r2SCAN+D3(BJ) run on PtSnS₄ (P2/m) finished: mean electron effective mass = 0.50 electron masses
GFN1-xTB (tight binding) run on h-BN, P = 1.5 GPa finished: mean electron effective mass = 0.59 electron masses
r2SCAN run on bixbyite Sc₂O₃ finished: mean electron effective mass = 1.15 electron masses
r2SCAN+rVV10 run on ordered Sn₀.₁₂₅Ge₀.₈₇₅O (Cm) finished: mean electron effective mass = 0.56 electron masses
LDA run on NbLa₃O₇ (Cmcm) (remark: doubtful) finished: mean electron effective mass = 1.47 electron masses
LDA run on ScAlO3 (R3m) finished: mean electron effective mass = 1.48 electron masses
LDA run on TiGeSi₂O₈ (P3m1), P = 20 GPa finished: mean electron effective mass = 1.47 electron masses
revPBE+D3(BJ) run on ordered AlP₀.₅As₀.₅ (Pmn2₁) (remark: doubtful) finished: mean electron effective mass = 0.32 electron masses